First-principles data

Q: What does PBE0-D3(BJ) on r2SCAN+rVV10 geometries give for the reaction Si-O + H2 → Si-H + H-O of one molecule with one Si-O bond in ZrSiO4 (amorphous) (for cleavage of one typical Si–O bond of length 1.65 Å, Si center bound to 4 O, departing O bound to 1 Si and 2 Zr, angles at O of 98° and 139° to the bond) (remark: the same calculation in r2SCAN+rVV10 missed its lab check on reaction energies; a learned potential made the glass; the search is unsure in glasses with a metal; the attacked bond doesn't fully break)?
A: The reaction energy (from the free gas and the empty glass, negative if favourable) is 1.80 eV.

Task: estimate the rev-vdW-DF2 result for the conversion of adsorbed Al(C2H5)2 and adsorbed Ti(CH3)Cl3 into adsorbed Al(C2H5)2Cl and adsorbed Ti(CH3)Cl2 on Al-terminated Al3Ti(110) (remark: this method puts whole depositions too far uphill).
Answer: reaction energy (each species adsorbed separately) 0.38 eV

Q: What does RPBE//r2SCAN+rVV10 give for the reaction C(CH3)3* → H* + CH2C(CH3)2(g) (β-hydride elimination; the group's β H atom goes to a surface P atom that is bonded to its site) at two bonded surface atoms (In-C(CH3)3 and bare P) on otherwise unpassivated InP(110) surface (1.47 nm² surface cell) (remark: not checked against measurements)?
A: The reaction energy (to the separated products) is 0.16 eV.

Q: What does PBE0-D3(BJ) on r2SCAN+rVV10 geometries give for the reaction Si-H + NH3 → Si-NH2 + H2 of one molecule with one Si-H bond in silicon-rich hydrogenated amorphous silicon nitride (SiN:H) with 13% H (modelled as Si52N56H16) (mean over 3 typical bonds) (remark: the same calculation in r2SCAN+rVV10 missed its lab check on reaction energies; the glass is a bond-switching model)?
A: The reaction energy (from the free gas and the empty glass, with the by-product removed to the gas, negative if favourable) is -0.39 eV.